[PBEsol at r2SCAN's lattice] beta-gallium oxide (C2/m), beryllium-chlorine pair (BeGa–ClO), charge 0, at a 4-fold site of Ga and a 3-fold site of O, Cs symmetry: interatomic distance d_Be–O from the defect Be, averaged over 3 adjacent O atoms = 1.609 Å